Calculated properties

HSE gives Hg_{Si} in β-Si3N4 (charge -1, spin 1/2, about Cs symmetry, nucleus: N with 2 Si at 1.66 Å and 1 Hg at 2.07 Å, 3.19 Å from the atom with the most spin) an isotropic hyperfine parameter A_iso of ¹⁴N of 13.9 MHz, a ¹⁴N anisotropic hyperfine constant b (A∥ = a + 2b) of 5.20 MHz, a ¹⁴N quadrupole coupling constant e²qQ/h of -2.20 MHz, a η of 0.39, a net spin within the atom's Voronoi cell of 0.098 electrons and a N_s↑ − N_s↓ in the atom's PAW sphere of 0.006 electrons.

DD-PBE0 on HSE06 geometries predicts that Zr on Al's site next to a vacancy of N in wurtzite AlN in P63mc (charge -1, spin 1/2, about Cs symmetry, nucleus: N with 4 Al at 1.87 to 1.95 Å, 3.52 Å from the atom with the most spin, mean of 2 alike) has an isotropic hyperfine parameter A_iso of ¹⁴N of 24.1 MHz, a ¹⁴N anisotropic hyperfine constant b (A∥ = a + 2b) of 2.46 MHz and a net spin within the atom's Voronoi cell of 0.060 electrons.

DD-PBE0 on HSE06 geometries gives Si on B's site next to Si on B's site in h-BN in P63/mmc (at the measured lattice, charge +1, spin 1/2, about C1 symmetry, nucleus: N with 1 B at 1.43 Å and 2 Si at 1.65 to 1.71 Å, 1.71 Å from the atom with the most spin) an isotropic hyperfine parameter A_iso of ¹⁴N of 20.3 MHz, a ¹⁴N anisotropic hyperfine constant b (A∥ = a + 2b) of 4.05 MHz, a ¹⁴N quadrupole coupling constant e²qQ/h of -1.82 MHz and a net spin within the atom's Voronoi cell of 0.077 electrons.

PBEsol on HSE06 geometries predicts that the N_{O}-Ti_{Hf} associate in monoclinic HfO2 in P2_1/c (charge +2, spin 1/2, on the O site with 3 Hf at a mean 2.08 Å, about C1 symmetry, nucleus: N with 1 O at 1.37 Å, 1 Ti at 2.01 Å and 1 Hf at 2.34 Å, part of the defect and with the most spin) has an isotropic hyperfine parameter A_iso of ¹⁴N of 21.2 MHz, a ¹⁴N anisotropic hyperfine constant b (A∥ = a + 2b) of 35.9 MHz, a ¹⁴N quadrupole coupling constant e²qQ/h of -5.42 MHz and a net spin within the atom's Voronoi cell of 0.705 electrons.

DD-PBE0 on HSE06 geometries gives Al on Ga's site next to Mg on Ga's site in wurtzite GaN in P63mc (charge 0, spin 1/2, about C1 symmetry, nucleus: N with 3 Ga at 1.90 to 1.91 Å and 1 Mg at 2.04 Å, 3.34 Å from the atom with the most spin) (remark: may not be the lowest state of this charge; not fully relaxed; the cell is far too small for this state) an isotropic hyperfine parameter A_iso of ¹⁴N of 0.58 MHz, a ¹⁴N anisotropic hyperfine constant b (A∥ = a + 2b) of 1.64 MHz, a ¹⁴N quadrupole coupling constant e²qQ/h of -1.89 MHz and a net spin within the atom's Voronoi cell of 0.030 electrons.

DD-PBE0 on HSE06 geometries predicts that Sc_{Si} in sinoite (Si2N2O) (charge +1, spin 1, about C1 symmetry, nucleus: N with 2 Si at 1.75 to 1.76 Å and 1 Sc at 2.17 Å, with the most spin) has an isotropic hyperfine parameter A_iso of ¹⁴N of 13.6 MHz, a ¹⁴N anisotropic hyperfine constant b (A∥ = a + 2b) of 19.1 MHz, a ¹⁴N quadrupole coupling constant e²qQ/h of 5.14 MHz and a net spin within the atom's Voronoi cell of 0.839 electrons.

PBEsol on HSE06 geometries gives the N_{O}-N_{O} associate in bixbyite In2O3 in Ia-3 (charge +2, spin 1, about C2 symmetry, nucleus: N with 1 N at 1.29 Å and 3 In at 2.25 to 2.47 Å, part of the defect and with the most spin, mean of 2 alike) an isotropic hyperfine parameter A_iso of ¹⁴N of 6.87 MHz, a ¹⁴N anisotropic hyperfine constant b (A∥ = a + 2b) of -9.85 MHz, a ¹⁴N quadrupole coupling constant e²qQ/h of 0.70 MHz and a net spin within the atom's Voronoi cell of 0.771 electrons.